| crystal | space group | system | functional | remark | result |
|---|---|---|---|---|---|
| amorphous HfO2 with 6.7 OH per nm², then modified (OH replaced by Br: 0.8 per nm²) | - | recoil ejection of Br from the surface, kick along the outward normal to the Br atom, which has 1 Br-Hf bond to the surface and is outermost, 1.19 nm² cell at 0 K, one trajectory after a recoil of 5.808 eV | r2SCAN molecular dynamics | a learned potential made the glass | E_kin,⊥ of the Br atom at 14.8 fs 5.29 eV; E_kin,⊥ of the Br atom at 28.3 fs 4.58 eV; E_kin,⊥ of the Br atom at 44.8 fs 3.86 eV; E_kin,⊥ of the Br atom at 61.3 fs 3.29 eV; E_kin,⊥ of the Br atom at 79.3 fs 2.81 eV |
| h-BN | No. 194 | Mg(B)–Si(B), at the measured lattice, charge +1, spin 1/2, about C1 symmetry, nucleus: Si with 4 N at 1.63 to 1.99 Å, part of the defect, 4.05 Å from the atom with the most spin | hybrid DFT (HSE06) | the isotropic part lacks core polarization | ²⁹Si HFC Axx (principal value of smallest magnitude) -6.94 MHz; intermediate-magnitude principal value of the ²⁹Si hyperfine tensor -7.21 MHz; silicon-29 hyperfine interaction along the principal axis of strongest coupling -14.2 MHz |
| a-SiO₂ after densification | - | reaction Si-O + NH3 → Si-NH2 + H-O of one molecule with one Si-O bond, at one 1.62 Å bond picked as typical, with the attacked Si bonded to 4 O, and the leaving O to 2 Si at an angle of 125° to the bond | rev-vdW-DF2 on r2SCAN+rVV10 geometries | barely checked against measurements; the glass is a bond-switching model; other bonds change too; probably about 0.2 eV too low, to judge by coupled cluster on molecules; includes the molecule's move from another atom, where it may react more easily; a higher saddle may lie on the way | ETS − E(lowest state of the molecule beside the bond) 1.30 eV |
| amorphous In-Zn oxide (In:Zn = 1:1) | - | O atom (bonded to 1 In and 3 Zn; 2.94 Å from the defect) at an O vacancy holding one H (charge -1; as H on metal; the missing O was bonded to 3 In; nearest metals In at 2.1 Å, In at 2.2 Å, In at 2.3 Å, Zn at 3.1 Å and Zn at 3.2 Å) | DFT (r2SCAN) | not checked against measurements; a learned potential made the glass; it may ionize in a larger cell; metals trap two of the electrons, and in HSE06 such forms are almost never as stable as charge +1; without the cell's charged background, about 0.2 eV higher per unit of positive charge; with the core hole its sign may differ | O 1s binding energy shift in the initial-state approximation, relative to the O mean in the pristine film 0.50 eV; initial-state contribution to the O 1s binding energy shift, referenced to the same atom with no defect present -0.01 eV |
| polar orthorhombic (Pca21) ZrO2 with Si on 3.12% of the cation sites and Ce on 3.12% of the cation sites | - | stress-free, one quasi-random Zr30SiCeO64 cell, uniform polarization reversal through the tetragonal structure | r2SCAN+rVV10 | not checked against measurements; the path passes a structure below both polar states; probably an upper bound | switching barrier Eb 8.2 meV per formula unit |
| GaP | - | point defect Hfᵢ, in the lowest form on its migration path | DFT (r2SCAN) | not checked against measurements | principal value of the isotropic elastic dipole tensor, P, for q = +4 and EF = E_VBM (positive = expansive) 19.6 eV |
| fluorine transfer from adsorbed SiClF to the Si-terminated HfSi(210) surface (b < c < a setting) to form adsorbed SiCl | - | - | optB88-vdW//rev-vdW-DF2 | the same calculation in rev-vdW-DF2 missed its lab check | ETS − EIS, with the adsorbed reactant as initial state 0.36 eV |
| Ge(100)-(2×1)-H with singly H-terminated dimer atoms | - | reaction Ge-H* + Ti(NMe2)4 → Ge-NMe2* + TiH(NMe2)3 (ligand's swap with surface hydrogen), 1.28 nm² cell | r2SCAN+rVV10 | - | ZPE correction to the activation barrier, relative to the adsorbed state 0.00 eV; zero-point energy correction to the transition-state energy relative to the separated reactants 0.02 eV; ZPE shift of the initial-state adsorption energy (before reaction) 0.01 eV; ΔE_ZPE of the overall reaction, from separated reactants to separated products -0.01 eV |